Task: estimate the PBEsol on HSE06 geometries result for Sn on In's site with added H (charge +2; 4.4 Å into the amorphous In3GaZn2O8 from the interface; nearest its centre are H at 1.4 Å, Sn at 1.4 Å and O at 1.5 Å) in a stack of amorphous HfO₂/amorphous In₃GaZn₂O₈ heterostructure (remark: atoms' shifts narrowly missed their lab check; one small model of the interface).
Answer: defect-induced initial-state ΔEB(In 3d) for one atom at a distance of 2.7 Å from the defect center 0.58 eV, defect-induced initial-state ΔEB(O 1s) for one atom at a distance of 3.1 Å from the defect center 0.63 eV, defect-induced initial-state ΔEB(O 1s) for one atom at a distance of 3.2 Å from the defect center 0.46 eV, defect-induced initial-state ΔEB(Zn 2p) for one atom at a distance of 3.4 Å from the defect center 0.49 eV, defect-induced initial-state ΔEB(O 1s) for one atom at a distance of 3.4 Å from the defect center 0.61 eV and defect-induced initial-state ΔEB(Ga 2p) for one atom at a distance of 3.8 Å from the defect center 0.62 eV

Q: What does PBEsol on HSE06 geometries give for an O vacancy with added 2 H (charge +4; 5.7 Å into the amorphous In3GaZn2O8 from the interface; nearest its centre are O at 1.4 Å, In at 1.8 Å and In at 2.1 Å) in a stack of amorphous Al2O3 on amorphous In3GaZn2O8 (remark: atoms' shifts narrowly missed their lab check; one small model of the interface; includes a wider rearrangement of the stack; the passivant doesn't stay bonded at the defect; the defect has rebonded away from its first site)?
A: The defect-induced In 3d core-level binding energy shift (initial-state approximation, single atom at 4.4 Å from the defect centre, lower-valued of 2 groups there) is 0.53 eV, the initial-state ΔBE(In 3d) due to the defect (single atom, higher ΔBE of 2 site types 4.4 Å from defect center) is 0.85 eV, the defect-induced initial-state ΔEB(Zn 2p) for one atom at a distance of 4.6 Å from the defect center is 1.45 eV, the defect-induced initial-state ΔEB(In 3d) for one atom at a distance of 4.8 Å from the defect center is 0.99 eV, the defect-induced initial-state ΔEB(O 1s) for one atom at a distance of 5.1 Å from the defect center is 0.48 eV and the defect-induced initial-state ΔEB(O 1s) for one atom at a distance of 5.4 Å from the defect center is 1.03 eV.

Task: estimate the PBEsol on HSE06 geometries result for an O vacancy with added 2 F (charge 0; 2.0 Å into the amorphous InGaZnO4 from the interface; nearest its centre are F at 1.0 Å, F at 1.6 Å and In at 1.9 Å) in a stack of a-SiO₂/a-InGaZnO₄ stack (model 2) (remark: atoms' shifts narrowly missed their lab check; one small model of the interface).
Answer: defect-induced initial-state ΔEB(In 3d) for one atom at a distance of 1.9 Å from the defect center 0.15 eV, defect-induced initial-state ΔEB(Zn 2p) for one atom at a distance of 2.3 Å from the defect center -0.07 eV, defect-induced initial-state ΔEB(In 3d) for one atom at a distance of 2.5 Å from the defect center 0.38 eV, defect-induced initial-state ΔEB(O 1s) for one atom at a distance of 2.6 Å from the defect center 0.27 eV, defect-induced initial-state ΔEB(O 1s) for one atom at a distance of 2.7 Å from the defect center 0.00 eV and defect-induced initial-state ΔEB(O 1s) for one atom at a distance of 2.8 Å from the defect center 0.22 eV

Task: estimate the PBEsol on HSE06 geometries result for an O vacancy (charge 0; 5.2 Å into the amorphous InGaZnO4 from the interface; nearest its centre are In at 1.6 Å, Ga at 1.7 Å and In at 2.6 Å) in a stack of amorphous HfO₂/amorphous InGaZnO₄ heterostructure (remark: atoms' shifts narrowly missed their lab check; one small model of the interface).
Answer: defect-induced initial-state ΔEB(In 3d) for one atom at a distance of 1.6 Å from the defect center 0.26 eV, defect-induced initial-state ΔEB(Ga 2p) for one atom at a distance of 1.7 Å from the defect center 0.27 eV, defect-induced initial-state ΔEB(In 3d) for one atom at a distance of 2.6 Å from the defect center 0.31 eV, change in O 1s binding energy on introducing the defect (initial-state model, 2-atom average at 2.6 Å from the defect centre) 0.07 eV, defect-induced initial-state ΔEB(Zn 2p) for one atom at a distance of 2.6 Å from the defect center 0.36 eV and defect-induced initial-state ΔEB(O 1s) for one atom at a distance of 2.7 Å from the defect center 0.44 eV